Computed values

Crystal; Symmetry; System; Method; Remark; Nb-rich equilibrium activation enthalpy of diffusion via V_Nb, with its most stable site as the zero of energy [eV]; Equilibrium E_a for Nb-vacancy-assisted diffusion from the ground-state site, C-rich [eV]
NbC (niobium carbide); No. 225; calcium impurity atoms dissolved, rich limits set by the pure elements or spontaneous vacancies, ignoring other compounds; optB86b-vdW on r²SCAN geometries; "the same calculation in r2SCAN missed its lab check; this route is in doubt"; 8.69; 8.56